MgMnPt2 [Pmmm], at 4.5 GPa
functional: r2SCAN
volume: 15 Å³ per atom

CrTa₅ [C2/m, no. 12], -1% axial strain in the [001] direction
functional: r2SCAN
remark: without LO-TO splitting
top zone-centre optical mode: 241 cm-1

CuK₅O₂Te [P4/mmm, no. 123]
functional: G0W0+BSE
lowest direct exciton binding energy: 1.444 eV

InAl3B2Sb6 [P3m1]
functional: PET-OMat-S (machine-learned potential)
lowest zone-center optical phonon frequency (negative if imaginary): 26.03 cm-1

VNbC [P4/nmm, no. 129]
functional: PET-MAD-S 1.6 (machine-learned potential)
formation energy per atom: -0.6 eV/atom

TlRb₂NaCl₆ [R3̄, no. 148]
functional: vdW-DF3-opt1
theoretical direct gap Eg,dir: 2.021 eV

Zn₃Rh₂La [P6/mmm, no. 191]
functional: HISS
electronic density of states near the Fermi level (within about 0.2 eV): 0.484 states/eV per atom

In₂NAs [R3m, no. 160]
functional: vdW-DF-C09
volume: 22 Å³ per atom

Sr₂CN₂F₂ [P3̄m1, no. 164], -0.5% axial strain in the [11̄00] direction
functional: optPBE-vdW
remark: without LO-TO splitting
top zone-centre optical mode: 2074 cm-1

ZrAg₂Cl₆ [R3̄, no. 148]
functional: r²SCAN+D3(BJ)
remark: doubtful
hole eff. mass (directional harmonic avg.): 2.228 mₑ

Pr2Zn2Al4SiGe [Amm2]
functional: PET-OMat-S (machine-learned potential)
Hill-averaged shear modulus GH: 26.97 GPa
polycrystalline Young's modulus (Hill): 72.25 GPa
Poisson's ratio νH in the Hill approximation: 0.340
vL (polycrystal): 4.579 km s⁻¹
polycrystalline transverse sound velocity: 2.257 km s⁻¹
Debye temperature (elastic): 280.4 K

Nb₂HfO₄ [I4₁/amd, no. 141]
functional: HISS
electronic density of states near the Fermi level (within about 0.4 eV): 0.243 states/eV per atom